VSnSe4, sheet
functional: optB86b-vdW
magnetic moment per atom: 0.14 μB/atom

monoclinic Na-La-Ag-Zn compound NaLaAg2Zn2 in #8, uniaxial strain ε = -1.6% along [010]
functional: DFT-PBEsol
cell parameter a: 10.47 Å
lattice constant b: 4.589 Å
c lattice constant: 7.256 Å
ρ: 6.641 g cm⁻³
average distance from each atom to its closest neighbor: 2.772 Å
shortest La–neighbor distance in the first coordination shell: 3.098 Å

Hf2N2FBr, sheet
functional: DFT-PBE
average in-plane Young's modulus of the sheet: 81.73 N/m

orthorhombic Ti-Ta-W compound TiTaW6 in #47, +1.6% biaxial strain parallel to (001), zero out-of-plane strain
functional: AM05
calculated band-gap energy: 0.00 eV

hexagonal Ba-Mn-Ni-Al compound BaMn6Ni2Al3 in #191
functional: DFT-PBE
cell parameter a: 7.809 Å
c lattice constant: 3.895 Å

monoclinic Al1 B1 N5 Sc3 in #8
functional: DFT-PBE
calculated band-gap energy: 0.76 eV

Hf1 N1 P1 Pb1, isolated sheet
functional: DFT-PBE
mean density of states in a window of roughly ±0.2 eV centred on EF: 0.324 states/eV per atom

orthorhombic Br2 Mn1 O2 Ti1 in #25, +2% biaxial strain parallel to (001), zero out-of-plane strain
functional: rev-vdW-DF2
highest spin magnetic moment among all atomic sites: 4.308 Bohr magnetons
strain energy per atom: 7.702 meV per atom
average in-plane normal stress (+ tensile, − compressive): 3.348 GPa

monoclinic InGaAlN3 (indium gallium aluminum nitride) in #8, uniaxial strain ε = +1% along [100]
functional: DFT-PBE
cell parameter a: 12.23 Å
lattice constant b: 3.288 Å
c lattice constant: 7.890 Å
ρ: 5.498 g cm⁻³
average distance from each atom to its closest neighbor: 1.973 Å
shortest Ga–neighbor distance in the first coordination shell: 1.967 Å

In2GaAs3 in Imm2
functional: MACE-MPA-0 (machine-learned potential)
average volume per atom: 27.7 Å^3/atom

monoclinic C1 Hf1 N1 Ti1 in #6, uniaxial strain ε = -0.8% along [001]
functional: DFT-PBEsol
average volume per atom: 10.7 Å^3/atom

hexagonal Sb4 Si3 in #176
functional: DFT (r2SCAN)
mean density of states in a window of roughly ±0.4 eV centred on EF: 0.298 states/eV per atom